{"compound": "HgGaTeI", "system": "neutral Ga_Te center in a sheet, 36-atom cell", "method": "HSE06 hybrid DFT", "calculated widest gap near the Fermi level [eV]": 1.234, "net spin moment of the cell [μB]": 1, "largest spin moment on one atom [μB]": 0.134}
{"compound": "Ca2BiTaO6", "space_group": "R-3", "system": "Zr substituting for Bi, 1 in 4", "method": "DFT (PBEsol)", "calculated widest gap near the Fermi level [eV]": 2.258, "calculated gap between filled and empty levels [eV]": 0.000}
{"compound": "W2Mo3Se10", "system": "Ta_Mo center (site 3 of 3) in a sheet, 16.7% Ta", "method": "r2SCAN meta-GGA", "calculated widest gap near the Fermi level [eV]": 1.476, "calculated gap between filled and empty levels [eV]": 0.000}
{"compound": "LaAlB2O6", "space_group": "R-3, rhombohedral", "system": "S_O center, 2.38% S", "method": "DSH", "calculated widest gap near the Fermi level [eV]": 7.588, "calculated gap between filled and empty levels [eV]": 7.588}
{"compound": "In3Ga2AlSb6", "space_group": "P2", "method": "r2SCAN meta-GGA", "calculated widest gap near the Fermi level [eV]": 0.309, "calculated gap between filled and empty levels [eV]": 0.309}
{"compound": "Pb4Sn3Se2Te5", "space_group": "Cm, monoclinic", "system": "Na_Pb center (site 4 of 4), 1 in 12", "method": "r2SCAN meta-GGA", "calculated widest gap near the Fermi level [eV]": 0.536, "calculated gap between filled and empty levels [eV]": 0.000}
{"compound": "AgCoCl3", "system": "2D form", "method": "HSEsol", "calculated widest gap near the Fermi level [eV]": 3.213, "calculated gap between filled and empty levels [eV]": 3.213, "largest spin moment on one atom [μB]": 2.635}
{"compound": "Ba2ZrPdO6", "space_group": "Fm-3m", "system": "Ta substituting for Zr, 1 in 4", "method": "DFT (PBEsol)", "calculated widest gap near the Fermi level [eV]": 0.581, "calculated gap between filled and empty levels [eV]": 0.000}